{"formula": "Ru(EtCp)2 adsorbed on bare Ge(100), with buckled dimers (p(2×2))", "case": "molecular adsorbate, areal density 0.78 nm⁻²", "xc": "r²SCAN+rVV10", "shortest Ru_ads–Ge_surf bond distance [Å]": 2.96, "largest change in ruthenium-carbon bond length on adsorption [Å]": 0.047, "largest C-C bond length change upon adsorption [Å]": -0.014}